Simulation summary

crystal & space group & system & measured & theory & remark & result \\
\hline
BeO & P4₂/mnm, tetragonal & +2% biaxial strain in the (110) plane, other dimensions held & unstrained BeO (P63mc): band gap = 10.5 eV (300 K, average over anisotropy) & evGW@r2SCAN & - & calculated band gap 10.60 eV \\
NiCu₃In₂ & P3̄m1, trigonal & -1.2% biaxial strain in the (10-10) plane & - & GGA-PBEsol & without LO-TO splitting & highest zone-center phonon 205 cm⁻¹ \\
Sc2RuCo & P4/mmm & - & - & GGA-PBEsol & - & formation energy -0.44 eV per atom \\
CdSe & P4₂/mnm, tetragonal & - & - & bond-order (force field) & without LO-TO splitting & highest zone-center phonon 242 cm⁻¹ \\
In₄PAs₂Sb & P4̄m2, tetragonal & - & - & GGA-PBEsol & - & volume 29.0 Å³ per atom \\
CaIn2Ge2 & C2/m & - & - & GGA-PBEsol & - & volume 24.4 Å³ per atom \\
ScTlGeI₆ & P312, trigonal & - & - & GLLB-SC & - & electron effective mass 2.40 electron masses \\
CTiV & P3̄m1, trigonal & 4 + 4 superlattice & - & HSE06 & - & calculated band gap 0.00 eV \\